First-principles data

| Formula | Symmetry | Method | Bulk modulus [GPa] | experiment |
|---|---|---|---|---|
| LaYAu | P4/nmm | DFT-r2SCAN | 57 | - |
| Sr₂NiO₄ | Fd3̄m | r2SCAN+U | 102 | - |
| Ti₂AsSe₆ | C2/m | r2SCAN+rVV10 | 35 | - |
| HoGa3 | P63/mmc | DFT-r2SCAN | 79 | - |
| InZr₂S₄ | P2/m | r2SCAN+rVV10 | 38 | - |
| MnC₆O₆N₂H₆S₂F₆ | P1̄ | r2SCAN+U+rVV10 | 13 | - |
| Cu3SbS4 | Pmn21 | DFT-r2SCAN | 76 | - |
| La₃Ru₂Si₄ | C2/m | DFT-r2SCAN | 96 | - |
| Lu₃Y₁₃O₂₄ | C2 | DFT-r2SCAN | 152 | - |
| Sc₄Pd₃Cu | P4/mmm | DFT-r2SCAN | 115 | - |
| LaMgPd₄ | F4̄3m | DFT-r2SCAN | 118 | - |
| C-type ytterbium oxide | - | DFT-r2SCAN | 156 | bulk modulus 144.37 GPa (Mn2O3 type, polycrystal, 298 K, adiabatic, resonance) |
| Nb₅Pd₂ | I4/mmm | DFT-r2SCAN | 186 | - |
| Mn₂Ni₃Rh₃ | Pmmm | DFT-r2SCAN | 196 | - |
| Y₄PtPSe₂ | P2/m | DFT-r2SCAN | 78 | - |
| Y2CuZn7 | P-4m2 | DFT-r2SCAN | 88 | - |
| CsErS₂ | P6₃/mmc | r2SCAN+rVV10 | 49 | - |
| TbPS | Pnma | DFT-r2SCAN | 88 | - |
| lithium iron nitride | Ibam | DFT-r2SCAN | 94 | - |
| ZrCo₄P₂ | P4₂/mnm | DFT-r2SCAN | 202 | - |
| HfRh₆Ge₃P | P6̄m2 | DFT-r2SCAN | 219 | - |
| HfTi₄Bi | C2/m | DFT-r2SCAN | 103 | - |
| BaSrIn2Ge2 | P-3m1 | DFT-r2SCAN | 41 | - |
| Ni₃PtTe₈ | C2/m | r2SCAN+rVV10 | 55 | - |